HSE06-D3(BJ)//r²SCAN+rVV10 predicts that the reaction O-H* + Zr(MeCp)2Me(OMe) → O-Zr(MeCp)2(OMe)* + CH4 (first ligand exchange) on hydroxylated monoclinic-phase ZrO$_2$($\bar{1}$11) at 4.5 bridging OH per nm² (1.33 nm² surface cell) (remark: not checked against measurements) has a reaction energy (from the separated reactants to the separated products) of -2.98 eV, a reaction energy (from the separated reactants to the separated products, at the best site found) of -3.27 eV, a reaction energy (from the separated reactants to the adsorbed products, before desorption) of -3.31 eV and a desorption energy of the gaseous product of 0.33 eV. r2SCAN meta-GGA predicts that ZnTe (F-43m) with I on 6.25% of the Te sites (1.1×10²¹ cm⁻³) (periodic array of neutral dopants, at the undoped r2SCAN+rVV10 lattice, site symmetry -43m) (remark: not checked against measurements) has a mean nearest-neighbor distance of I of 2.834 Å, a displacement of I from the lattice site of 0.00 Å and a mean nearest-neighbor distance of the replaced atom in the undoped host of 2.633 Å. rev-vdW-DF2//r²SCAN+rVV10 predicts that the reaction Zn(C2H5)2(g) + H* → ZnC2H5* + C2H6(g) (exchange with a surface group; the molecule's C atom bonds to the surface group's H atom, and the rest of the molecule stays on the surface) at a surface N adatom on H-covered GaN(0001)-2×2 with N adatoms (1.05 nm² cell) (remark: not checked against measurements) has an adsorption energy before reaction (negative if bound) of -0.49 eV, a reaction energy (from the separated reactants to the separated products) of -0.87 eV, a reaction energy (from the separated reactants to the adsorbed products, before desorption) of -1.11 eV and a desorption energy of the gaseous product of 0.24 eV. HSE06 hybrid DFT gives the Y-Sr pair (Y$_{\mathrm{Hf}}$–Sr$_{\mathrm{Hf}}$) in ZrHfO$_4$ [Pc] (polar orthorhombic phase, Hf and Zr in alternate (001) planes, charge 0, spin 1/2, about C1 symmetry, nucleus: Hf with 7 O at 1.96 to 2.25 Å, 3.14 Å from the atom with the most spin) (remark: a lower, rearranged state exists) a net spin on the atom (in its Voronoi cell) of -0.005 electrons and a net d spin on the atom (in its PAW sphere) of -0.004 electrons.